Calculated properties

## the reactant complex of the gas-phase abstraction Ir(EtCp)(CO)2 + Cl → Ir(cyclo[C(CHCH3)CHCHCHCH])(CO)2 + HCl, doublet
ωB97M-V//ωB97X-D3(BJ) results
remark: not checked against measurements
enthalpy at 298 K relative to the separated reactants: -141.4 kJ/mol

## MeCp adlayer on the Ir(100) surface, 1.19 nm² of surface per periodic cell
rev-vdW-DF2 results
remark: not checked against measurements; a forced packing, past saturation
mean formation energy per adsorbate (4.2 per nm², against CH4(g) and H2(g)): 4.92 eV

## alpha-quartz silica (space group No. 154), B(Si)-S(O) complex, charge +2, spin 1/2, about C1 symmetry, nucleus: O with 2 Si at 1.62 Å, 2.83 Å from the atom with the most spin
PBEsol on HSE06 geometries results
isotropic ¹⁷O hyperfine coupling a: -13.7 MHz
axial ¹⁷O hyperfine coupling b (A∥ = a + 2b): -5.88 MHz
quadrupole coupling eQVzz/h of ¹⁷O: -4.83 MHz
net spin on the atom (in its Voronoi cell): 0.040 electrons

## amorphous InGaZnO4 (cooled at 3 K/ps), H atom (neighbours Zn at 1.52 Å (which has 3 O), Zn at 2.11 Å (4 O); nearest O at 2.14 and 2.54 Å) at an O vacancy with one H 2.8 Å away (charge 0; as H on metal; the missing O was bonded to 1 Ga and 3 Zn; the metals nearest to the vacant site are Zn at 1.9 Å, In at 2.2 Å, Zn at 2.6 Å, Zn at 2.7 Å and Zn at 3.1 Å)
LAK on r²SCAN geometries results
remark: a learned potential made the glass; it may ionize in a larger cell; this form is never the stable one in HSE06
net s spin on the atom (in its PAW sphere): 0.010 electrons